trigonal Nb2C (P-3m1) by r2SCAN -> volume 14.1 Å³ per atom